With r²SCAN, we obtain for Y2Ni3IrP4 (P-4m2) an average Bader volume per Y atom of 13.9 Å³, an average Bader volume per Ni atom of 11.8 Å³, an average Bader volume per Ir atom of 18.9 Å³ and an average Bader volume per P atom of 16.0 Å³.
With r²SCAN, we obtain for Ti6PdSe2 (P-62m, hexagonal) an ε″ (interband, 0.5 eV) of 83, an ε″ (interband, 0.75 eV) of 60, an ε″ (interband, 1 eV) of 37, an ε″ (interband, 1.25 eV) of 46, an ε″ (interband, 1.5 eV) of 32 and an ε″ (interband, 2 eV) of 23.
Calculations on LaY5Mg4 (P4/mmm, tetragonal) with r²SCAN (remark: metallic, and in good metals electrons carry most of the heat) yield a bulk modulus divided by modulus of rigidity of 1.82, a longitudinal wave velocity of 4.14 km s⁻¹, a transverse speed of sound of 2.33 km s⁻¹, a mean sound velocity v_m of 2.60 km s⁻¹, a T_Debye of 251 K and a κ_ph,min of 0.52 W/mK.
Calculations on Hf2ZrCu6 (P6/mmm) with r²SCAN yield an avg. Bader charge (Hf) of 1.38 e, an avg. Bader charge (Zr) of 1.34 e and an avg. Bader charge (Cu) of -0.68 e.
With r²SCAN, we obtain for YSc2N3 (Immm, orthorhombic) an electron effective mass along b of 0.22 mₑ, an effective mass of electrons along the crystallographic a axis of 0.26 mₑ and a m_e*[001] of 0.27 mₑ.
Calculations on Mg3IrPt2In3 (P-62m) with r²SCAN yield an average Bader volume per Mg atom of 6.1 Å³, an average Bader volume per Ir atom of 26.4 Å³, an average Bader volume per Pt atom of 30.4 Å³ and an average Bader volume per In atom of 20.2 Å³.
With r²SCAN, we obtain for cubic zirconium oxide (Fm-3m, cubic) an electron density-of-states effective mass of 1.7 mₑ, a 300 K effective density of conduction-band states N_C of 5.7e+19 per cm³, an energy distance from the lowest conduction band to the next of 0.00 eV, an effective hole mass of 0.73 mₑ, a m_h* (DOS) of 2.9 mₑ and an effective valence band density of states (300 K) of 1.2e+20 per cm³.
Calculations on MgTi4InC2 (P-6m2) with r²SCAN yield a real relative permittivity (n² − k²) at 633 nm of 6.2 and an ε″(633 nm) of 17.
With r²SCAN, we obtain for Ce2Zn5Pb (Cmcm) a reflectivity for light of wavelength 450 nm of 50 %, a reflectivity for light of wavelength 550 nm of 50 %, a reflectivity for light of wavelength 633 nm of 54 % and a reflectivity for light of wavelength 650 nm of 55 %.
Calculations on Rb2Au2PaTe4 (C2/m, monoclinic) with HSE yield a calculated VBM–CBM gap of 1.34 eV.
With r²SCAN, we obtain for Ti6TaZn5 (Immm, orthorhombic) a magnetization M of 0.00 μB/atom.
With r²SCAN, we obtain for Ta4Ir2N (Fd-3m, cubic) a shortest Ta–N bond length of 2.22 Å and a shortest Ta–Ir bond length of 2.63 Å.